First-principles data

According to DD-RSH-CAM, Sn substituting for Ge in Zn2GeSiN4 in I-4 (1 in 4) has a calculated widest gap near the Fermi level of 4.193 eV and a calculated gap between filled and empty levels of 4.193 eV. At the revM06 level, a substitutional Fe impurity at the Ga site (site 1 of 3) in Ga7AlAs8 in #42 (1 in 21) shows a calculated widest gap near the Fermi level of 2.869 eV, a calculated gap between filled and empty levels of 2.869 eV, a net spin moment of the cell of 5 μB and a largest spin moment on one atom of 3.826 μB. According to DFT-HSE06, a neutral vacancy on the Ga sublattice in In2GaPSb2 in #119 (30-atom cell) has a calculated widest gap near the Fermi level of 0.270 eV and a calculated gap between filled and empty levels of 0.000 eV. At the HISS level, a substitutional Ta impurity at the vanadium site in Ca2VN3 in #36 (1 in 6) shows a calculated widest gap near the Fermi level of 3.613 eV and a calculated gap between filled and empty levels of 3.613 eV. At the DFT-HSE06 level, a substitutional Ba impurity at the K site in KYRuH6 in #216 (1 in 8) shows a calculated widest gap near the Fermi level of 3.485 eV and a calculated gap between filled and empty levels of 0.000 eV. At the DFT-HSE06 level, Sb substituting for Si (site 2 of 2) in MgHgSi2As4 in I-4 (1 in 16) shows a calculated widest gap near the Fermi level of 1.179 eV and a calculated gap between filled and empty levels of 0.000 eV. At the M05-2X level, a neutral S-on-Pt antisite defect (site 2 of 3) in SnPt3S4Se4 in #156 (48-atom cell) (remark: doubtful) shows a calculated widest gap near the Fermi level of 2.683 eV and a calculated gap between filled and empty levels of 2.683 eV. According to DFT-HSE06, a substitutional Te impurity at the Cl site in Li2ClBr in #122 (1 in 8) has a calculated widest gap near the Fermi level of 3.609 eV, a calculated gap between filled and empty levels of 0.000 eV, a net spin moment of the cell of 1 μB and a largest spin moment on one atom of 0.583 μB. According to DFT (LDA), Al3B5N5P3 in #1 has a calculated widest gap near the Fermi level of 0.776 eV and a calculated gap between filled and empty levels of 0.776 eV. At the DFT-r2SCAN level, a substitutional Cd impurity at the Ga site in GaAl3N3P in #6 (1 in 4) (remark: doubtful) shows a calculated widest gap near the Fermi level of 0.605 eV. At the DFT-r2SCAN level, NaLiBe2P2 in #164 shows a calculated widest gap near the Fermi level of 1.849 eV and a calculated gap between filled and empty levels of 1.849 eV. At the DFT-HSE06 level, SrCaHf2O6 in #44 shows a calculated widest gap near the Fermi level of 5.715 eV and a calculated gap between filled and empty levels of 5.715 eV. According to PBE0-1/3, a neutral vacancy on the O sublattice (next to 1 Mg and 3 Sn) in Mg3Sn2ZnO6 in #6 (24-atom cell) has a calculated widest gap near the Fermi level of 1.926 eV and a calculated gap between filled and empty levels of 1.926 eV. At the DFT-r2SCAN level, a substitutional Si impurity at the Ga site (next to 4 P) in Ga8P3As3Sb2 in #38 (1 in 16) shows a calculated widest gap near the Fermi level of 0.338 eV and a calculated gap between filled and empty levels of 0.000 eV. As measured, Cu2ZnGeS4 (I-42m) has a band gap of 2.25 eV (stannite, 300 K, direct). At the DD-r2SCANH level, stannite-type Cu2ZnGeS4 shows a calculated widest gap near the Fermi level of 1.625 eV and a calculated gap between filled and empty levels of 1.625 eV. According to DFT-HSE06, ZnSiO3 in #160 has a calculated widest gap near the Fermi level of 4.040 eV and a calculated gap between filled and empty levels of 4.040 eV.